Simulation summary

TASK gives interstitial H near the interface of SiO₂ with the ±c faces of 4H-SiC (1.5 Å into the amorphous SiO2 from interface 2, the C face, (000-1), of 4H-SiC against SiO2, bonded to 2 O at charge +1, bonded to 1 O at charge -1) (remark: one site in one model; shallow levels aren't counted; includes a wider rearrangement of the stack; the H stays a proton, with its electrons on the stack's own atoms; its depth differs with its charge) a stable charge with the Fermi level at the VBM of 4H-SiC of 1 e and a stable charge with the Fermi level at the CBM of 4H-SiC of -1 e.
r2SCAN+rVV10 gives t-Hf₀.₅Zr₀.₅O₂:Al (P42/nmc) with 12.5% Al on the cation sublattice and 3.12% charge-compensating V_O on the O sublattice (film constrained in plane to the (111) net of the polar phase, biaxially strained by -2%, own lowest-energy orientation, alloy modeled by one Hf₁₄Zr₁₄Al₄O₆₂ SQS) (remark: the tetragonal cell is distorted, and is tetragonal only on average) an effective coordination number of Al of 4.2, a mean bond length of Al of 1.812 Å, an effective coordination number of Hf of 6.5, a mean bond length of Hf of 2.120 Å, an effective coordination number of Zr of 6.8 and a mean bond length of Zr of 2.143 Å.
r2SCAN+rVV10 gives single Fe atom on suspended h-BN monolayer containing one Stone-Wales (5-7-7-5) defect (landing site when arriving from above) (remark: the atom heals the defect) a Bader charge of Fe of 0.84 e, a Hirshfeld moment of Fe of 2.04 μB, a net spin moment of 2 μB and a shortest Fe-N distance of 1.77 Å.
transition-state theory on HSE06-D3(BJ)//r2SCAN+rVV10 gives the reaction O-H* + Zr(NMe2)4 → O-Zr(NMe2)3* + HNMe2 (with further changes of bonds; Zr(NMe2)4 = tetrakis(dimethylamido)zirconium) on amorphous SiO₂ with 4.1 OH/nm² (1.45 nm² surface unit cell, gas-phase pressure of 10 Pa) (remark: r2SCAN+rVV10 missed its lab check on sticking probabilities; an upper limit; no saddle was found; one patch of a glass that a learned potential made; the slab has a lower form) a log10 of the reaction probability per collision (250 °C) of 0.0.
r²SCAN gives F_O in amorphous In-Ga-Zn-O (In:Ga:Zn = 2:1:3) (at an O site with original bond lengths of 1.88 and 1.92 Å (Zn–O) and 2.04 Å (In–O), E_F at the CBM, relative to ½F₂ and ½O₂) (remark: a learned potential made the glass; not checked against measurements; one site in one model) a formation energy (charge +1) of -1.25 eV.
binary-encounter-Bethe (BEB) theory on Hartree-Fock orbitals with an ωB97M-V threshold predicts that gaseous TeOBr (name: bromooxotellurium) (remark: not checked against measurements) has a total electron-impact ionization cross section at 70 eV of 9.39 Å², a total electron-impact ionization cross section at 100 eV of 8.93 Å², a total electron-impact ionization cross section at 200 eV of 6.86 Å², a total electron-impact ionization cross section at 500 eV of 3.93 Å² and a total electron-impact ionization cross section at 1000 eV of 2.36 Å².
RPBE//r2SCAN+rVV10 predicts that initially bare Ru(0001), after adsorbing 15.9 Cl per nm² (0.76 nm² cell) (remark: a rebuilt layer, which a real surface needn't reach; r2SCAN+rVV10 missed its lab check on level shifts) has a work function of 6.43 eV and a change in work function from the unmodified surface of 1.64 eV.
ωB97M-V/SMD//B3LYP-D4 with no outer waters predicts that the aqueous conversion of [Al(C6H6NO6)(H2O)2] (octahedral, singlet, ligand bound by 1 amine N and 3 carboxyl O) to [Al(C6H6NO6)(H2O)] (trigonal bipyramidal, singlet, ligand bound by 1 amine N and 3 carboxyl O) (balanced by liquid water; ligand, in any protonation state: nitrilotriacetate) (remark: not checked against measurements) has a standard Gibbs energy change at 25 °C of 17.8 kJ/mol.
LAK on r2SCAN geometries gives an O atom (bonded to 4 In; 3.20 Å from the defect) at an O vacancy holding one H (charge +1; as H on metal; the missing O was bonded to 4 In; nearest metals In at 2.2 Å, In at 2.2 Å, In at 2.3 Å, In at 2.3 Å and In at 3.4 Å) in amorphous In-Ga-Zn oxide (In:Ga:Zn = 10:1:1) (remark: such values missed their lab check; a learned potential made the glass) a quadrupole coupling C_Q of ¹⁷O of 1.74 MHz.
r2SCAN+rVV10 predicts that an MFM capacitor at V = 0 (film: Pca21 Hf₀.₅Zr₀.₅O₂ (001), both electrodes: TiN (111) with Ti termination) (8 cation planes thick, ordered alloy, rock-salt TiN strained to fit the film, abrupt single-domain model, polarization counted from cubic fluorite, with 1/2 F added for each outermost cation at its top interface, polarized away from the top interface, planes counted from the interface that the polarization points away from) (remark: not checked against measurements) has a mean cation Bader charge in cation plane 7 of 2.53 e and a mean cation Bader charge in cation plane 8 of 1.95 e.
transition-state theory on rev-vdW-DF2//r2SCAN+rVV10 (no better than guessing on published processes) predicts that the initial uptake of MoOCl4 with no inhibitor on bare TiN(100) versus amorphous Al₂O₃ with 7.2 OH per nm² (p_precursor = 10 Pa) (remark: this method missed its lab check on sticking probabilities; first steps on ideal surfaces, not a film's selectivity; one patch of a glass that a learned potential made; the slab has a lower form; this approach missed its lab check on selectivity; uptake on TiN(100) may be too high) has a log10 of the uptake rate on TiN(100) over that on Al2O3 (250 °C) of 0.0, a log10 of the uptake rate on TiN(100) over that on Al2O3 (400 °C) of 0.0 and a log10 of the uptake rate on TiN(100) over that on Al2O3 (550 °C) of 0.0.
HSE gives a carbon-on-nitrogen substitution in beta-trisilicon tetranitride (at the N site with 3 Si neighbors (average distance 1.73 Å), spin moment 0 μB in the +1 charge state and 1 μB in the 0 charge state) (remark: such values missed their lab check) a relaxation energy (charge +1, from the geometry of charge 0) of 1.25 eV and a relaxation energy (charge 0, from the geometry of charge +1) of 3.49 eV.
r2SCAN+rVV10 gives the reaction Si-O + NH3 → Si-NH2 + H-O of one molecule with one Si-O bond in organosilicate glass (SiCOH) with CH3/Si = 1/3 (Si₃₀C₁₀O₅₅H₃₀ model) (once the molecule has reacted with one 1.62 Å bond between the attacked Si (bonded to 4 O) and the leaving O (bonded to 2 Si, bond angle 122°), selected for its low transition state) (remark: the glass is a bond-switching model) a distance from the attacked Si to the leaving O of 3.36 Å, a distance from the attacked Si to the molecule's N of 1.71 Å, a distance from the molecule's N to the transferred H of 1.68 Å and a distance from the leaving O to the transferred H of 0.99 Å.
HSE06 (partly with r2SCAN force constants) + T-matrix and Boltzmann transport predicts that the C vacancy in 3C-carborundum [F-43m, no. 216] (1×10²⁰ cm⁻³ of defects in the +2 charge state, neglecting phonon-carrier scattering) (remark: the same calculation in r2SCAN missed its lab check on dopants that give free carriers; the defect's scattering is probably a little low; may not be converged in the phonon mesh; from a small supercell, whose images affect the defect strongly; a lower structure may have been missed; this charge state may not be the stable one) has a reduction of the lattice thermal conductivity at 300 K of 57 % and an added thermal resistivity at 300 K of 2.4 m K/kW.
transition-state theory with Eckart tunneling on ωB97M-V//ωB97X-D3(BJ) gives the gas-phase oxidative addition MoCp2 + H2 → MoH2Cp2 (remark: this method missed its lab check on rates; needs a change of spin, so may be far slower; may be far slower at low pressure; a path in another spin may be far faster) a log10 of the reaction probability per collision (100 °C, triplet path, high-pressure limit) of -14.3, a log10 of the reaction probability per collision (200 °C, triplet path, high-pressure limit) of -11.8, a log10 of the reaction probability per collision (300 °C, triplet path, high-pressure limit) of -10.1 and a log10 of the reaction probability per collision (400 °C, triplet path, high-pressure limit) of -9.0.
LAK on r2SCAN geometries predicts that an O atom (bonded to 3 Ga; 2.93 Å from the defect) at an O vacancy (charge +2; the missing O was bonded to 1 Ga and 2 Zn; nearest metals Zn at 2.2 Å, Zn at 2.4 Å, Ga at 2.5 Å, Ga at 2.7 Å and Ga at 2.7 Å) in amorphous InGaZnO4 (cooled at 270 K/ps) (remark: such values missed their lab check; a learned potential made the glass; includes a lasting rearrangement of the glass) has a quadrupole coupling C_Q of ¹⁷O of 6.18 MHz.
ωB97M(2) with measured sublimation enthalpies and rev-vdW-DF2's formation energy of the solid gives the reaction NiCp2(g) + 1/2 Si2H6(g) → NiSi(s) + 2 CpH(g) + 1/2 H2(g) (remark: the same calculation in ωB97M-V missed its lab check) a reaction enthalpy at 298 K of -1.12 eV.
B3LYP-D4/C-PCM predicts that the transition state in the aqueous cleavage of the Si-O bond of Si(CH3)-O at a corner of the cage Si4O6, whose other corners bear H (a cluster model of a low-k organosilicate) by acid hydrolysis with H3O⁺ (3 further explicit waters, etchant at 1 mol/L, direct path with no adduct; at this point: Si-O forms, Si-O breaks and 2 H transfers) has a Si-O distance (bond to the leaving group) of 1.985 Å, a magnitude of the imaginary frequency of 541 cm-1, a Si-O distance (forming bond) of 1.911 Å and an angle between the forming bond and the bond to the leaving group of 176 degrees.
DD-RSH-CAM gives a sodium-on-gallium substitution in zincblende gallium(III) phosphide a zero phonon line (electron capture at charge -1) of 1.38 eV, a relaxation energy (electron capture at charge -1) of 0.21 eV, a mean phonon energy (electron capture at charge -1) of 27 meV, a lower bound on the Huang Rhys factor (electron capture at charge -1) of 7.8, a classical barrier to nonradiative capture (electron capture at charge -1) of 1.62 eV and an emission peak if radiative (electron capture at charge -1) of 1.17 eV.
r2SCAN+rVV10 predicts that the reaction B-O + HF → B-F + H-O of one molecule with one B-O bond in borosilicate glass (Si₃₀B₈O₇₂ model, Si:B = 15:4) (one site chosen for a low-lying TS, bond length 1.37 Å, attacked B neighbors: 3 O, leaving O neighbors: 1 B + 1 Si, B–O–Si angle: 125°) (remark: the glass is a bond-switching model) has a zero-point correction to the energy of the molecule beside the bond before it reacts (relative to the free gas and the empty glass) of 0.07 eV.
r²SCAN gives molybdenum at an interstitial site in B-tantalum(V) oxide a distance from the Mo atom to its nearest neighbour, O (charge 0) of 2.08 Å.
r²SCAN predicts that HfO₂ in the orthorhombic Pbcn structure with 6.25% Gd and 6.25% Nb substitution on the cation sublattice (relaxed lattice parameters and positions (zero stress), one Hf₂₈Gd₂Nb₂O₆₄ SQS, no configurational averaging) (remark: not checked against measurements) has a shortest edge of the pseudocubic cell of 4.933 Å, a middle edge of the pseudocubic cell of 5.228 Å and a longest edge of the pseudocubic cell of 5.746 Å.
optB88-vdW//rev-vdW-DF2 gives CH₂CHCH adsorbed on the Ni (111) facet (remark: the same calculation in rev-vdW-DF2 missed its lab check) a formation energy (against CH4(g) and H2(g)) of 2.66 eV.
HSE06 on r2SCAN+rVV10 geometries gives monoclinic (P21/c) Hf0.5Zr0.5O2 with Er on 6.25% of the cation sites and compensating vacancies on 1.56% of the O sites (clamped to the polar phase's (111) plane at 0% biaxial strain, in its own lowest orientation, one quasi-random Hf15Zr15Er2O63 cell) (remark: not checked against measurements; the monoclinic phase is strongly distorted; 4f levels left out) a calculated band gap (counting any defect levels) of 5.40 eV.